DFT results

## amorphous TiSi2O6, reaction Ti-O + NH3 → Ti-NH2 + H-O of one molecule with one Ti-O bond, lowest found in a search over such bonds
r²SCAN on r²SCAN+rVV10 geometries results
remark: the same calculation in r2SCAN+rVV10 missed its lab check on reaction energies; a learned potential made the glass; the search is unsure in glasses with a metal
E(product) − E(empty glass) − E(free molecule): -0.77 eV

## reaction AlH(Me-amd)* → AlH* + Me-amd* on Al/Cu-terminated θ-CuAl2(101), Me-amd: N,N'-dimethylacetamidinate
r²SCAN+rVV10//rev-vdW-DF2 results
remark: this method puts whole depositions too far uphill
energy of reaction with all species adsorbed separately: 0.39 eV